Relaxed structures from a DFT study of Au on Si's site next to interstitial vanadium (V, which isn't a vacancy) in Si (Fd-3m)

They can include metastable forms, forms that only their symmetry keeps from distorting, and reference structures, such as a clean host or a free molecule. Many lattices were held, and may come from another functional. Learned potentials proposed many of the starting structures, and made any amorphous part.

A supercell with the defect (1 Au, 215 Si and 1 V atoms, net moment 2 μB), relaxed in HSE06:
217
Lattice="16.3327 0 0 0 0 16.3327 0 -16.3327 0" pbc="T T T"
Si 0.685 -15.651 0.683
Si 11.567 -15.639 0.693
Si 3.374 -12.909 0.701
Si 8.854 -12.938 0.658
Si 14.292 -12.929 0.682
Si 0.662 -10.191 0.682
Si 6.123 -10.219 0.683
Si 11.576 -10.202 0.679
Si 3.402 -7.489 0.684
Si 8.844 -7.493 0.681
Si 14.289 -7.484 0.678
Si 0.674 -4.77 0.681
Si 6.11 -4.761 0.695
Si 11.589 -4.783 0.669
Si 3.406 -2.044 0.666
Si 14.295 -2.041 0.681
Au 6.023 -15.503 0.78
Si 8.917 -2.105 0.752
Si 10.197 -14.287 2.045
Si 15.654 -14.29 2.042
Si 7.478 -11.592 2.035
Si 12.928 -11.569 2.041
Si 2.013 -11.543 2.042
Si 4.763 -8.852 2.042
Si 10.205 -8.854 2.042
Si 15.642 -8.837 2.045
Si 2.042 -6.124 2.042
Si 7.484 -6.129 2.04
Si 12.936 -6.133 2.047
Si 4.758 -3.39 2.047
Si 15.654 -3.403 2.043
Si 2.051 -0.676 2.041
Si 12.934 -0.679 2.039
Si 10.267 -3.456 2.089
Si 7.474 -0.669 2.051
Si 4.648 -14.207 2.157
Si 8.856 -15.673 3.398
Si 3.359 -15.638 3.447
Si 14.293 -15.65 3.404
Si 0.677 -12.927 3.407
Si 6.104 -12.91 3.431
Si 11.565 -12.93 3.402
Si 3.4 -10.208 3.406
Si 8.837 -10.221 3.394
Si 14.288 -10.207 3.403
Si 0.68 -7.484 3.404
Si 6.122 -7.489 3.404
Si 11.565 -7.491 3.402
Si 3.403 -4.761 3.403
Si 8.834 -4.775 3.418
Si 14.293 -4.765 3.403
Si 0.685 -2.037 3.398
Si 6.14 -2.043 3.398
Si 11.586 -2.03 3.421
Si 7.481 -14.298 4.75
Si 2.006 -14.291 4.799
Si 12.929 -14.29 4.763
Si 10.203 -11.571 4.762
Si 15.648 -11.566 4.765
Si 4.763 -11.543 4.792
Si 7.485 -8.851 4.761
Si 2.041 -8.846 4.764
Si 12.928 -8.848 4.764
Si 4.763 -6.124 4.763
Si 10.209 -6.131 4.769
Si 15.654 -6.125 4.765
Si 2.042 -3.399 4.763
Si 7.477 -3.405 4.773
Si 12.938 -3.407 4.771
Si 4.764 -0.675 4.754
Si 10.215 -0.674 4.776
Si 15.653 -0.681 4.763
Si 0.659 -15.652 6.146
Si 6.123 -15.651 6.12
Si 11.576 -15.651 6.132
Si 3.398 -12.927 6.128
Si 8.841 -12.938 6.117
Si 14.289 -12.929 6.125
Si 0.681 -10.208 6.125
Si 6.124 -10.191 6.144
Si 11.565 -10.209 6.123
Si 3.402 -7.485 6.125
Si 8.844 -7.491 6.124
Si 14.291 -7.486 6.124
Si 0.681 -4.762 6.124
Si 6.124 -4.77 6.13
Si 11.569 -4.765 6.125
Si 3.407 -2.037 6.12
Si 8.848 -2.043 6.124
Si 14.295 -2.041 6.126
Si 4.763 -14.29 7.484
Si 10.207 -14.289 7.483
Si 15.643 -14.287 7.495
Si 2.04 -11.567 7.49
Si 7.486 -11.571 7.483
Si 12.929 -11.566 7.483
Si 4.76 -8.836 7.497
Si 10.208 -8.847 7.485
Si 15.652 -8.847 7.486
Si 2.04 -6.125 7.484
Si 7.485 -6.128 7.486
Si 12.93 -6.126 7.486
Si 4.762 -3.403 7.484
Si 10.208 -3.404 7.484
Si 15.653 -3.404 7.485
Si 2.042 -0.68 7.485
Si 7.484 -0.68 7.48
Si 12.934 -0.681 7.487
Si 8.846 -15.653 8.842
Si 14.294 -15.654 8.843
Si 3.402 -15.65 8.845
Si 0.68 -12.929 8.849
Si 6.123 -12.929 8.846
Si 11.569 -12.928 8.843
Si 8.846 -10.208 8.842
Si 14.292 -10.209 8.847
Si 0.681 -7.487 8.847
Si 6.127 -7.484 8.848
Si 11.569 -7.487 8.846
Si 3.402 -4.765 8.844
Si 8.849 -4.767 8.844
Si 14.292 -4.765 8.845
Si 0.679 -2.041 8.843
Si 6.125 -2.041 8.843
Si 11.572 -2.046 8.842
Si 3.402 -10.207 8.85
Si 2.042 -14.29 10.209
Si 7.486 -14.293 10.204
Si 12.947 -14.285 10.191
Si 4.764 -11.569 10.21
Si 10.211 -11.563 10.201
Si 15.654 -11.567 10.209
Si 2.041 -8.848 10.21
Si 7.486 -8.846 10.203
Si 12.931 -8.847 10.207
Si 4.759 -6.133 10.202
Si 10.208 -6.127 10.207
Si 15.652 -6.126 10.207
Si 2.035 -3.407 10.2
Si 7.487 -3.402 10.201
Si 12.932 -3.404 10.206
Si 4.766 -0.679 10.204
Si 10.211 -0.681 10.199
Si 15.651 -0.681 10.203
Si 11.604 -15.662 11.534
Si 6.136 -4.783 11.549
Si 0.673 -15.65 11.561
Si 6.113 -15.639 11.571
Si 3.403 -12.93 11.573
Si 8.841 -12.916 11.556
Si 14.295 -12.928 11.569
Si 0.682 -10.209 11.573
Si 6.126 -10.202 11.562
Si 11.569 -10.207 11.569
Si 3.403 -7.491 11.573
Si 8.849 -7.49 11.566
Si 14.292 -7.487 11.569
Si 0.68 -4.766 11.569
Si 11.573 -4.769 11.565
Si 3.384 -2.03 11.551
Si 8.857 -2.048 11.564
Si 14.295 -2.046 11.566
Si 4.76 -14.287 12.94
Si 10.282 -14.254 12.856
Si 15.654 -14.289 12.93
Si 2.043 -11.571 12.935
Si 7.479 -11.561 12.924
Si 12.937 -11.563 12.927
Si 4.763 -8.854 12.933
Si 10.207 -8.85 12.931
Si 15.654 -8.847 12.93
Si 2.037 -6.131 12.929
Si 7.485 -6.134 12.93
Si 12.931 -6.127 12.93
Si 4.716 -3.455 12.871
Si 10.212 -3.408 12.925
Si 15.655 -3.404 12.93
Si 2.029 -0.674 12.923
Si 7.491 -0.675 12.904
Si 12.94 -0.681 12.927
Si 8.927 -15.569 14.211
Si 6.053 -2.105 14.221
Si 3.407 -15.673 14.281
Si 14.296 -15.652 14.291
Si 0.689 -12.938 14.297
Si 6.147 -12.939 14.284
Si 11.582 -12.917 14.297
Si 3.411 -10.221 14.3
Si 8.848 -10.212 14.291
Si 14.296 -10.208 14.292
Si 0.681 -7.491 14.293
Si 6.124 -7.492 14.294
Si 11.572 -7.49 14.289
Si 3.387 -4.775 14.303
Si 8.856 -4.772 14.283
Si 14.294 -4.767 14.289
Si 0.682 -2.043 14.291
Si 11.574 -2.048 14.281
Si 7.524 -14.287 15.614
V 7.49 -0.706 15.648
Si 10.233 -0.674 15.647
Si 2.055 -14.298 15.657
Si 12.934 -14.293 15.651
Si 4.77 -11.593 15.659
Si 10.214 -11.562 15.658
Si 15.655 -11.572 15.652
Si 2.044 -8.851 15.653
Si 7.483 -8.856 15.654
Si 12.935 -8.846 15.652
Si 4.765 -6.129 15.654
Si 10.208 -6.134 15.652
Si 15.652 -6.128 15.653
Si 2.032 -3.406 15.661
Si 7.485 -3.432 15.653
Si 12.938 -3.402 15.65
Si 4.753 -0.67 15.663
Si 15.657 -0.679 15.654

A supercell with the defect (1 Au, 215 Si and 1 V atoms, net moment 4 μB), relaxed in HSE06:
217
Lattice="16.3327 0 0 0 0 16.3327 0 -16.3327 0" pbc="T T T"
Si 0.683 -15.662 0.69
Si 11.566 -15.655 0.684
Si 8.847 -12.932 0.658
Si 14.286 -12.93 0.678
Si 0.646 -10.174 0.663
Si 6.136 -10.214 0.688
Si 11.573 -10.203 0.677
Si 3.405 -7.481 0.68
Si 8.848 -7.485 0.684
Si 14.29 -7.485 0.678
Si 0.674 -4.77 0.684
Si 6.127 -4.757 0.686
Si 11.593 -4.787 0.685
Si 8.897 -2.079 0.723
Si 3.388 -2.042 0.69
Si 14.29 -2.043 0.685
Au 6.271 -15.771 0.795
Si 3.321 -12.854 0.757
Si 4.69 -14.302 2.02
Si 10.191 -14.306 2.039
Si 15.647 -14.292 2.038
Si 7.493 -11.588 2.034
Si 12.924 -11.572 2.041
Si 10.206 -8.853 2.04
Si 4.766 -8.846 2.037
Si 15.638 -8.833 2.045
Si 2.044 -6.123 2.043
Si 7.488 -6.123 2.045
Si 12.94 -6.14 2.047
Si 15.648 -3.409 2.045
Si 12.928 -0.684 2.045
Si 1.967 -11.497 2.074
Si 4.779 -3.389 2.051
Si 10.25 -3.44 2.052
Si 2.03 -0.694 2.054
Si 7.586 -0.792 2.156
Si 3.389 -15.663 3.403
Si 8.899 -15.695 3.442
Si 14.29 -15.656 3.404
Si 6.127 -12.977 3.358
Si 0.668 -12.939 3.412
Si 11.56 -12.94 3.393
Si 3.413 -10.203 3.408
Si 8.844 -10.218 3.4
Si 14.288 -10.211 3.4
Si 0.685 -7.486 3.401
Si 6.127 -7.487 3.403
Si 11.569 -7.495 3.405
Si 3.41 -4.758 3.399
Si 8.856 -4.773 3.413
Si 14.295 -4.773 3.408
Si 0.671 -2.05 3.411
Si 11.584 -2.054 3.415
Si 6.165 -2.089 3.45
Si 7.494 -14.318 4.744
Si 4.771 -11.598 4.74
Si 2.036 -14.299 4.769
Si 12.927 -14.294 4.762
Si 10.207 -11.577 4.76
Si 15.645 -11.568 4.767
Si 7.486 -8.853 4.76
Si 12.931 -8.853 4.765
Si 2.044 -8.846 4.766
Si 4.766 -6.125 4.764
Si 10.211 -6.135 4.769
Si 15.659 -6.129 4.767
Si 2.046 -3.405 4.765
Si 7.491 -3.445 4.806
Si 12.941 -3.412 4.773
Si 4.778 -0.691 4.751
Si 10.251 -0.692 4.803
Si 15.647 -0.684 4.77
Si 0.675 -15.656 6.129
Si 6.128 -15.658 6.118
Si 11.593 -15.657 6.148
Si 3.405 -12.937 6.117
Si 8.84 -12.941 6.113
Si 14.287 -12.933 6.123
Si 0.681 -10.209 6.121
Si 6.125 -10.222 6.111
Si 11.567 -10.213 6.122
Si 3.405 -7.485 6.123
Si 8.847 -7.493 6.127
Si 14.292 -7.487 6.124
Si 0.685 -4.765 6.126
Si 6.128 -4.789 6.149
Si 11.57 -4.768 6.129
Si 8.856 -2.051 6.133
Si 3.409 -2.038 6.119
Si 14.295 -2.047 6.135
Si 4.768 -14.296 7.479
Si 10.207 -14.294 7.482
Si 15.649 -14.291 7.485
Si 2.043 -11.57 7.476
Si 7.487 -11.575 7.477
Si 12.93 -11.57 7.483
Si 4.766 -8.852 7.477
Si 10.21 -8.85 7.485
Si 15.652 -8.848 7.484
Si 2.045 -6.126 7.486
Si 7.49 -6.136 7.497
Si 12.931 -6.127 7.488
Si 4.766 -3.402 7.485
Si 10.211 -3.407 7.496
Si 15.659 -3.407 7.49
Si 2.044 -0.682 7.484
Si 7.489 -0.684 7.484
Si 12.94 -0.686 7.501
Si 3.405 -15.652 8.842
Si 8.847 -15.655 8.846
Si 14.29 -15.65 8.845
Si 0.68 -12.926 8.838
Si 6.124 -12.932 8.841
Si 11.568 -12.93 8.84
Si 3.4 -10.207 8.838
Si 8.845 -10.209 8.839
Si 14.29 -10.208 8.845
Si 0.681 -7.485 8.845
Si 6.123 -7.482 8.842
Si 11.568 -7.486 8.848
Si 3.405 -4.762 8.845
Si 14.292 -4.763 8.849
Si 0.684 -2.041 8.847
Si 6.127 -2.042 8.848
Si 8.848 -4.767 8.855
Si 11.569 -2.044 8.855
Si 2.042 -14.287 10.197
Si 7.484 -14.291 10.205
Si 12.93 -14.289 10.203
Si 4.762 -11.566 10.196
Si 10.212 -11.565 10.198
Si 15.652 -11.568 10.203
Si 2.043 -8.845 10.204
Si 7.491 -8.826 10.187
Si 12.93 -8.846 10.207
Si 4.765 -6.117 10.212
Si 10.21 -6.123 10.212
Si 15.652 -6.124 10.208
Si 2.044 -3.405 10.207
Si 7.487 -3.4 10.214
Si 12.93 -3.404 10.213
Si 4.766 -0.676 10.207
Si 10.206 -0.68 10.213
Si 15.638 -0.684 10.194
Si 0.645 -15.634 11.534
Si 6.11 -10.165 11.525
Si 6.137 -15.66 11.575
Si 11.572 -15.648 11.563
Si 3.396 -12.919 11.563
Si 8.859 -12.934 11.555
Si 14.285 -12.923 11.563
Si 0.677 -10.202 11.563
Si 11.566 -10.204 11.566
Si 3.398 -7.477 11.567
Si 8.845 -7.478 11.57
Si 14.29 -7.484 11.569
Si 0.68 -4.76 11.57
Si 6.124 -4.751 11.582
Si 11.568 -4.761 11.575
Si 3.413 -2.046 11.564
Si 8.844 -2.039 11.579
Si 14.287 -2.04 11.571
Si 7.52 -11.482 12.842
Si 4.767 -14.284 12.907
Si 10.215 -14.292 12.928
Si 15.639 -14.286 12.926
Si 2.036 -11.563 12.923
Si 12.925 -11.565 12.926
Si 4.762 -8.834 12.926
Si 10.212 -8.837 12.927
Si 15.652 -8.842 12.928
Si 2.043 -6.115 12.931
Si 7.487 -6.117 12.936
Si 12.929 -6.123 12.931
Si 10.206 -3.4 12.938
Si 15.644 -3.406 12.93
Si 1.965 -0.712 12.857
Si 7.492 -0.673 12.949
Si 12.924 -0.68 12.932
Si 4.772 -3.379 12.959
Si 3.32 -15.729 14.214
Si 6.232 -12.84 14.201
Si 8.847 -15.63 14.293
Si 14.286 -15.65 14.291
Si 0.671 -12.918 14.279
Si 11.57 -12.927 14.288
Si 3.396 -10.203 14.281
Si 8.859 -10.195 14.295
Si 14.284 -10.201 14.284
Si 0.68 -7.478 14.288
Si 6.124 -7.48 14.293
Si 11.568 -7.48 14.292
Si 3.405 -4.755 14.298
Si 8.84 -4.751 14.302
Si 14.287 -4.763 14.293
Si 0.669 -2.051 14.3
Si 6.126 -1.996 14.338
Si 11.559 -2.033 14.3
Si 2.015 -14.284 15.645
V 4.76 -14.253 15.613
Si 7.48 -14.245 15.606
Si 15.639 -11.565 15.646
Si 4.767 -11.546 15.644
Si 2.042 -8.836 15.648
Si 12.924 -14.292 15.654
Si 10.215 -11.567 15.654
Si 7.485 -8.844 15.652
Si 12.929 -8.841 15.65
Si 4.767 -6.118 15.657
Si 10.206 -6.121 15.654
Si 15.649 -6.125 15.652
Si 2.035 -3.409 15.661
Si 7.494 -3.382 15.679
Si 12.927 -3.401 15.654
Si 4.687 -0.659 15.661
Si 10.191 -0.678 15.667
Si 15.647 -0.677 15.653
